Computed values

When P on Ru's site in RuAl (space group Pm-3m) is calculated with r²SCAN + defect scattering theory (remark: not checked against measurements), the residual resistivity increase per at.% of defects, dilute limit is 9.59 μΩ cm per at.%.

We ran r²SCAN+rVV10 on the reaction Hf(OiPr)4 → C12H27HfO4* + H* (by C-H scission; Hf(OiPr)4 = tetraisopropoxohafnium) on bare copper(111) (1.48 nm² of surface per supercell) and found that its q_B(reacting Cu, TS) from Bader charge analysis is 0.07 e, its q_B(reacting C, TS) from Bader charge analysis is 0.83 e and its q_B(reacting H, TS) from Bader charge analysis is -0.26 e.

We ran B2GP-PLYP-D3(BJ)//ωB97X-D3(BJ) on the gas-phase dissociative electron attachment e⁻ + Ir(hfac)(cod) → Ir(cod)⁻ + hfac (cod: 1,5-cyclooctadiene, hfac: hexafluoroacetylacetonato) (remark: not checked against measurements) and found that its reaction threshold energy from thermochemistry at 0 K is 5.29 eV.

When the reaction O-H* + SiMe3(NMe2) → O-SiMe2(NMe2)* + CH4 (first ligand exchange) on amorphous SiO2 with 4.1 OH per nm² (1.45 nm² cell) is calculated with HSE06-D3(BJ)//r²SCAN+rVV10 (remark: not checked against measurements; one patch of a glass that a learned potential made), the adsorption energy prior to reaction, negative for binding is -1.11 eV, the ΔE_rxn from the separated reactants to the separated products is -1.89 eV, the reaction energy at the most stable site found, from separated reactants to separated products is -2.16 eV, the ΔE_rxn from the separated reactants to the adsorbed products, prior to desorption is -2.11 eV and the product desorption energy is 0.22 eV.

When a Ga atom (neighbours O at 1.80, 1.86 and 1.89 Å; H at 1.63 Å; nearest metal Ga at 2.83 Å; 1.63 Å from the defect) at an O vacancy holding two H (charge 0; as two H on metals; the missing O was bonded to 1 In and 2 Ga; nearest metals Ga at 1.9 Å, Ga at 2.0 Å, In at 2.2 Å, In at 3.2 Å and Ga at 3.2 Å) in amorphous In-Ga mixed oxide with a molar In-to-Ga ratio of 1:1 is calculated with LAK ΔSCF on r²SCAN geometries (remark: not checked against measurements; a learned potential made the glass), the Ga 2p binding energy relative to the average for gallium in the defect-free film is -0.09 eV.

When the reaction MoCl5 → MoCl4* + Cl* (dissociative adsorption) on clean (0001) surface of Co (slab model with a 0.84 nm² lateral cell) is calculated with r²SCAN+rVV10 (remark: the saddle covers only a later part of the step; the saddle may be that of another motion), the ΔZPE‡ from the initial state of the path is -0.01 eV and the zero-point vibrational contribution to the energy of the activated complex, relative to the separated reactants is -0.02 eV.

We ran r²SCAN ΔSCF on r²SCAN+rVV10 geometries on a C atom (in C2H5; bonded to 2 H and C, and to Ga of the surface) of reacted ZnEt2 (split into C2H5Zn (on As) and C2H5 (on Ga)) on bare GaAs(110) surface (adsorption density 0.74 nm⁻²) (remark: its lab check passed, but had no case like this; other products may be lower) and found that its C 1s XPS peak position on a binding-energy scale zeroed at the adsorbate-free surface's vacuum level and calibrated with one measured line is 288.11 eV.

When the gas-phase reaction SnCl2 + H2O → SnCl(OH) + HCl is calculated with PBE0-D3(BJ) (remark: not checked against measurements), the reaction enthalpy at 298 K is 57.5 kJ/mol and the reaction entropy change at 298 K, 1 bar is -3 J/(mol K).

When the Frank partial of interstitial type in GaSb (space group F-43m) (Burgers vector 1/3⟨111⟩, line along ⟨110⟩, fault plane (111), lowest core structure found, dipole array with cores 22 Å apart) is calculated with r²SCAN (remark: not checked against measurements), the minimum relative change in atomic Voronoi volume at the Sb core, relative to bulk is -10.9 % and the max. ΔV/V_bulk of the atomic Voronoi cells at the Sb core is 11.2 %.

When gaseous Pb(OiPr)2 is calculated with ωB97M-V//PBE0-D3(BJ), the ground-state spin multiplicity is 1.

We ran r²SCAN+rVV10 on the reaction SnCl4(g) → SnCl3* + Cl* (dissociative adsorption) at neighbouring atoms of two dimers in one row (bare Si and bare Si) on otherwise H-passivated Si(001)-2×1 surface (slab model with a 2.36 nm² lateral cell) (remark: not checked against measurements) and found that its ΔE_rxn from the separated reactants to the product is -3.38 eV.

We ran RPBE//rev-vdW-DF2 on breakdown of CH3NH2 already adsorbed on N/Ti-terminated TiN(100) into CH3* and NH2* and found that its E_a from the adsorbed reactant is 2.08 eV and its transition-state energy relative to the gas-phase reactant is 1.72 eV.

When one Ne atom in ZrO2 glass (in the ring of 4 Zr and 4 O forming one cell's limiting constriction, whose centre lies 0.75 Å from the nearest atom of the undistorted network, shortest contact 2.28 Å for Ne···O) is calculated with r²SCAN+rVV10 (remark: not checked against measurements; a learned potential made the glass; bonds of the glass change), the permeation activation energy E_P (maximum along the most favorable pathway through the glass, measured from the free gas) is 2.79 eV, the diffusion barrier (highest point on the lowest-barrier path through the glass, relative to the lowest-energy site) is 2.48 eV and the ZPE-corrected minus uncorrected permeation barrier is 0.04 eV.

When Sc,F-codoped t-HfO2 (P42/nmc) with 3.12% Sc on the cation sublattice and 1.56% F on the anion sublattice (0 GPa, Hf31ScO63F quasirandom supercell, single configuration) is calculated with HSE06 on r²SCAN+rVV10 geometries (remark: the same calculation in r2SCAN+rVV10 missed its lab check), the energy relative to the polar orthorhombic Pca2_1 phase is 78.9 meV per formula unit.

We ran rev-vdW-DF2 on CH3CHCCCH2 on CsCl-type RuSi(110) terminated by both Ru and Si and found that its ΔZPE of adsorption is 0.09 eV, its net Bader charge of the adsorbate is -1.52 e, its ΔΦ (after minus before adsorption) at one adsorbate per 0.97 nm² is -0.61 eV and its wavenumber of the stiffest harmonic adsorbate mode is 3096 cm⁻¹.

We ran HSE06 on interstitial N in HfZrO4 (space group Pc) (polar orthorhombic phase, Hf and Zr in alternate (001) planes, charge -2, spin 1/2, about C1 symmetry, nucleus: O with 2 Zr at 2.03 to 2.61 Å and 2 Hf at 2.08 to 2.15 Å, 2.55 Å from the atom with the most spin) (remark: this charge is never the stable one; the sign means little, as η is near 1) and found that its eQV_zz/h at the ¹⁷O nucleus is 0.47 MHz and its EFG asymmetry (V_xx − V_yy)/V_zz is 1.